RPBE on rescaled rev-vdW-DF2 geometries predicts that Ge_Si in PtSi(011) (Si termination, depth 5.1 Å) (c > a > b cell setting) (remark: the same calculation in rev-vdW-DF2 missed its lab check on pure metals) has a substitution energy (Ge taken from solid Ge, Si returned to solid Si) of 0.49 eV.

r2SCAN with HSE06 band edges predicts that vanadium (V, which isn't a vacancy) on In's site in ZnInGaO4 in R3m (remark: such peaks were too low in GaN; this method missed its lab check on levels) has an emission peak if radiative (electron capture at charge +2) of 0.78 eV.

r2SCAN+rVV10 predicts that the reaction HfCl4 → HfCl3* + Cl* on bare Mo(110) surface (A = 1.12 nm² per cell) (remark: an unconfirmed saddle) has a Bader charge of the reacting Mo atom at the transition state of -0.01 e, a Bader charge of the reacting Hf atom at the transition state of 1.64 e and a Bader charge of the reacting Cl atom at the transition state of -0.68 e.

HSE06-D3//r2SCAN+rVV10 predicts that Al(NMe2)3 adsorbed on Si(100)-(2×1), with one H on each dimer atom (coverage 0.85 per nm², reacted: AlC6H19N3 (with H from the surface, on Si)) (remark: not checked against measurements; counts from the monomer, though the vapour can be largely dimers; other products may be lower) has a reactive adsorption energy from the gas (negative if exothermic) of -1.69 eV.

HSE06 ΔSCF on r2SCAN geometries gives the B–vacancy complex (B(Ga)–Va(N)) in wurtzite GaN in P6_3mc, #186 (charge +3, atom: N with 1 B at 1.52 Å and 3 Ga at 2.03 to 2.06 Å, 1.5 Å from the defect) (remark: such values missed their lab check) a core-level N 1s binding-energy shift (relative to the perfect crystal) of 1.60 eV.

detailed balance with unit sticking on optB88-vdW//rev-vdW-DF2 predicts that IrF3 adsorbed on the Al/Ir-terminated IrAl(110) surface (remark: the same calculation in rev-vdW-DF2 missed its lab check on binding energies) has a log10 of the desorption rate constant in s⁻¹ (200 °C) of -38.2, a log10 of the desorption rate constant in s⁻¹ (300 °C) of -28.3 and a log10 of the desorption rate constant in s⁻¹ (400 °C) of -21.4.

DFT-LDA gives Hf0.5Zr0.5O2 (polar orthorhombic Pca2₁) doped with La on 6.25% of the cation sublattice and charge-balanced by vacancies on 1.56% of O sites (zero external stress, one special quasi-random Hf15Zr15La2O63 cell, domain-wall-free switching with interchange of the spacer and polar layers) (remark: the same calculation in r2SCAN+rVV10 missed its lab check; real films switch at far lower fields) an intrinsic coercive field from the path's steepest slope (forward) of 10.4 MV/cm and an intrinsic coercive field from the path's steepest slope (backward) of 3.9 MV/cm.

HSE06 (partly with r2SCAN force constants) + T-matrix and Boltzmann transport gives a vacancy on O's site in MgO in Fm-3m, #225 (neutral defects at 1e20 cm⁻³) (remark: the same calculation in r2SCAN missed its lab check; the change in the bonds probably reaches beyond the atoms calculated; a lower structure may have been missed; this charge state may not be the stable one) a mean phonon-defect scattering rate (2 THz) of 0.23 ns⁻¹, a mean phonon-defect scattering rate (3 THz) of 1.1 ns⁻¹, a mean phonon-defect scattering rate (4 THz) of 3.0 ns⁻¹, a mean phonon-defect scattering rate (6 THz) of 16 ns⁻¹, a mean phonon-defect scattering rate (8 THz) of 49 ns⁻¹ and a mean phonon-defect scattering rate (12 THz) of 54 ns⁻¹.

ωB97M-V/SMD//B3LYP-D4 with no outer waters predicts that aqueous [Mn(NH3)(H2O)6]²⁺ (pentagonal bipyramidal, sextet) has a Wiberg bond order from Mn to ammonia of 0.22, a lowest Wiberg bond order from Mn to water of 0.09 and a highest Wiberg bond order from Mn to water of 0.15.

HSE06 on r2SCAN geometries predicts that an In atom (bonded to 5 O; 3.44 Å from the defect) at interstitial H (charge -1; as H on metal; nearest metals In at 1.8 Å, In at 2.1 Å, In at 2.7 Å, Zn at 3.1 Å and Zn at 3.4 Å) in a-In-Zn-O (cation ratio In:Zn = 2:1) (remark: such values missed their lab check, which had only other elements; a learned potential made the glass; usually not the lowest form at this charge) has a quadrupole coupling C_Q of ¹¹⁵In of 168 MHz.

LAK + Boltzmann transport with a constant mean free path gives Chevrel-phase Mo3Se4 (structure optimized with r2SCAN) (remark: the same calculation in r2SCAN missed its lab check) an ordinary weak-field Hall coefficient at 295 K (negative if electron-like) (field along a) of 11.3 ×10⁻¹⁰ m³/C, an ordinary weak-field Hall coefficient at 295 K (negative if electron-like) (field along c) of 29.5 ×10⁻¹⁰ m³/C and an ordinary weak-field Hall coefficient at 295 K (negative if electron-like) (averaged over directions) of 17.4 ×10⁻¹⁰ m³/C.

HSE06 hybrid DFT predicts that Ni5Ga3 in Cmmm, #65 (cell chosen so that a < b) (remark: not checked against measurements; this method has a lower state, which isn't used) has a Fermi surface area summed over both spins of 23.5 Å⁻², a mean Fermi velocity of 6.07 ×10⁵ m/s and a density of states at the Fermi level of 0.319 states/(eV atom).

r2SCAN-D4//ωB97X-D3(BJ) predicts that the gas-phase dissociative ionization e⁻ + NiCpH → NiH⁺ + Cp + 2 e⁻ (remark: not checked against measurements) has a thermochemical threshold energy at 0 K of 11.62 eV.

dielectric-dependent range-separated hybrid r2SCAN gives Pt_Se in free-standing monolayer 2H-MoSe2 (remark: a charge is only barely stable) a most stable charge with Fermi level in mid gap of 0.00 e, a highest stable charge of 1 e and a lowest stable charge of -1 e.

r2SCAN meta-GGA predicts that Li diffusing by the vacancy mechanism in TiAl3 in I4/mmm, #139 (on the Al sublattice, in a pair with one Al vacancy) has a Bader charge of Li (at the transition state) of 0.83 e, a magnetic moment of Li (at the transition state) of 0.0 μB, a relaxation volume (at the transition state) of 0.5 Å³, a shortest Li-Al distance (at the transition state) of 2.63 Å and a shortest Li-Ti distance (at the transition state) of 2.87 Å.

r2SCAN+rVV10 predicts that Mg-doped wurtzite GaN with 12.5% cation substitution and compensating N vacancies on 4.17% of N sites (no applied stress, one quasirandom Ga42Mg6N46 supercell, lowest-energy route found for polarity inversion of 48 f.u., path unconstrained) has a volume per cation site (at the transition state) of 23.76 Å³, a c/a ratio (at the transition state) of 1.639 and a calculated band gap (at the transition state) of 0.8 eV.

HSE06 hybrid DFT predicts that an O vacancy with added 2 F near the interface of amorphous HfO2 on amorphous In2O3 (2.0 Å into the amorphous HfO2 from interface 1) (remark: one site in one model; this method missed its lab check) has an isotropic O-17 hyperfine coupling of the atom with the most spin (charge state +1) of -57.0 MHz.

transition-state theory on ωB97M-V//r2SCAN+rVV10 gives the reaction O-H* + MoO2Br2 → O-MoO2Br* + HBr on amorphous WO3 with 4.1 × 10¹⁴ OH/cm² (model of W native oxide) (1.46 nm² surface unit cell, gas-phase pressure of 10 Pa) (remark: r2SCAN+rVV10 missed its lab check on sticking probabilities; one patch of a glass that a learned potential made) a Arrhenius activation energy of the reaction from the adsorbed state (250 °C) of 0.68 eV, a log10 of the rate constant of the reaction from the adsorbed state in s⁻¹ (250 °C) of 5.6, a log10 of the reverse rate constant in s⁻¹ (250 °C) of 8.8 and a log10 of the reaction probability per collision (250 °C) of -5.4.

CCSD(T)//ωB97X-D3(BJ) gives the gas-phase dissociative electron attachment e⁻ + Zn(allyl)Cl → ZnCl⁻ + allyl (remark: not checked against measurements) a thermochemical threshold energy at 0 K of 0.50 eV.

r2SCAN meta-GGA gives wurtzite AlN with 25% La on the cation sublattice, the La atoms occupying only every other basal plane (variable-cell relaxation to zero stress, Al36La12N48 supercell, single-domain state) (remark: the same calculation in r2SCAN+rVV10 missed its lab check) a piezoelectric constant d33 of 3.6 pm/V, a piezoelectric constant d31 of -2.0 pm/V, a piezoelectric constant d15 of -20.8 pm/V and a piezoelectric constant d33,f of a clamped film (along c) of 2.18 pm/V.

r2SCAN meta-GGA predicts that the Al adatom on the CsCl-type OsAl(100) surface with Al termination (unreconstructed, termination with the lowest surface energy) (remark: not checked against measurements; uses lower magnetic states in which it wasn't relaxed) has a Vineyard attempt frequency of 0.70 THz and a magnitude of the saddle's imaginary frequency of 1.5 THz.

B2GP-PLYP-D3(BJ)//ωB97X-D3(BJ) predicts that the gas-phase dissociation ScH(OMe)2 → Sc(OMe)2 + H (remark: not checked against measurements) has a bond dissociation energy at 0 K of 2.99 eV.

RPBE gives Mo self-diffusion along the coincidence interface of Mo(110) with N-terminated WC-type TaN(0001) (15:14 coincidence cell, rotation angle 0.4°, TaN strained by 1.4% and -0.7%) (remark: the same calculation in r2SCAN missed its lab check; an idealized interface) an activation energy including any defect formation (along [-111]) of 3.78 eV and an activation energy including any defect formation (along [1-12]) of 3.05 eV.

RPBE//rev-vdW-DF2 gives the reaction Rh(EtCp)(CO)* → Rh(CO)* + (EtCp)* on Rh(111) (remark: this method puts whole depositions too far uphill) a reaction energy (each species adsorbed separately) of 0.48 eV.